crystal & space group & experimental value & functional & unit-cell edge length a [Å] & lattice parameter c [Å] \\
\hline
tetragonal FeTe & P4/nmm, #129 & a = 3.829, c = 6.288 Å (C38) & DFT (LDA) & 3.660 & 6.062 \\